Simulation summary

Au6Cu3Ga2(100) slab (P-1), 4.6 Å thick film | r2SCAN | E_surf 0.99 J m⁻²
Fr5HF4(001) slab (I4/m), 9.2 Å thick film | PET-MAD-S 1.6 (machine-learned potential) | E_surf 0.11 J m⁻²
KAsF6 (C2/m), (001) surface, 12.6 Å film | HSE06 | E_surf 0.05 J m⁻²
CsTl2NbTe4 (I-42m), (001) surface, 4.5 Å film | PBEsol | E_surf 0.11 J m⁻²
full-Heusler TiCo2Sn(110) slab, 4.2 Å thick film | PET-OMat-S (machine-learned potential) | E_surf 1.46 J m⁻²
TaNb4Mn5 (P4/mmm), (110) surface, 8.6 Å film | HSE06 (remark: doubtful: it includes the strain energy of another functional's geometry) | E_surf 1.53 J m⁻²
Hf2TiO6(001) slab (P4_2/mnm), 18.7 Å thick film | PBEsol | E_surf 2.00 J m⁻²
Ir3Rh2 (I4/mmm), (110) surface, 5.7 Å film | vdW-DF (remark: doubtful: it includes the strain energy of another functional's geometry) | E_surf 2.58 J m⁻²
Cr5Mn(110) slab (C2/m), 10.6 Å thick film | HSE06 (remark: doubtful: it includes the strain energy of another functional's geometry) | E_surf 3.94 J m⁻²
YAl3O6(100) slab (C2/c), 9.6 Å thick film | WC (remark: doubtful: it includes the strain energy of another functional's geometry) | E_surf 1.98 J m⁻²
SrMg2Au(110) slab (Cmcm), 16.4 Å thick film | HSE06 (remark: doubtful: it includes the strain energy of another functional's geometry) | E_surf 0.78 J m⁻²
ordered SrNi2Ge0.5Si0.5(10-10) slab (P-3m1), 7.0 Å thick film | PBEsol | E_surf 1.60 J m⁻²
Rh2O3(II)-type Fe2O3(100) slab, 6.9 Å thick film | LDA (remark: doubtful: it includes the strain energy of another functional's geometry) | E_surf 0.68 J m⁻² [measured: Fe2O3 (R-3c): mean surface energy 1.357 J/m²]
TiCuGeSi(100) slab (P4/nmm), 7.2 Å thick film | PBEsol | E_surf 2.06 J m⁻²
YSc2PtGa3Ge2 (Amm2), (010) surface, 17.8 Å film | r2SCAN | E_surf 0.90 J m⁻²
Sr4RhAg(010) slab (C2/c), 14.4 Å thick film | PET-OMAD-S (machine-learned potential) | E_surf 0.26 J m⁻²